{"compound": "amorphous mixed oxide of indium, gallium and zinc in the atomic proportions 2:1:1", "system": "Zn atom (bonded to 4 O; 3.69 Å from the defect) at an O vacancy holding one H (charge -1; as H on metal; the missing O was bonded to 1 In, 1 Ga and 2 Zn; nearest metals In at 1.8 Å, Zn at 2.0 Å, Zn at 2.3 Å, Ga at 2.7 Å and Ga at 3.5 Å)", "method": "r²SCAN", "remark": "not checked against measurements; a learned potential made the glass; it may ionize in a larger cell; metals trap two of the electrons, and in HSE06 such forms are almost never as stable as charge +1; without the cell's charged background, about 0.2 eV higher per unit of positive charge; with the core hole its sign may differ", "Zn 1s binding energy shift in the initial-state approximation, relative to the Zn mean in the pristine film [eV]": -0.41, "initial-state zinc 1s core-electron binding energy minus that of the same atom without the defect [eV]": 0.06}